Within PET-OMat-S (machine-learned potential), Sn₃Ge₂Si₇ [Cm] is found to have a bulk modulus of 63 GPa. Within DFT (PBEsol), ZrIrAuAl [F-43m] is found to have a formation energy of -0.62 eV per atom. Ba2NiAgN [P4/mmm] was studied in optB88-vdW, where its density of states within about 0.2 eV of the Fermi level equals 0.556 states/eV per atom. Zr₆InSi [Pm-3] was studied in DFT (PBEsol), where its formation energy equals -0.32 eV per atom. ScPdCuGe₂ [I-4m2] was studied in optB86b-vdW, where its volume equals 16.6 Å³ per atom. AgZnNO4 [I-4] was studied in DFT (PBEsol), where its hole mass (harmonic mean over directions) equals 2.789 m_e. RbCrF6 [R-3] was studied in HSEsol, where its magnetic moment equals 0.12 μB per atom. Within HSE06 hybrid DFT, gamma′-TaCo₃ ((001) biaxial strain, ε = +1.5%) is found to have a calculated band gap of 0.00 eV.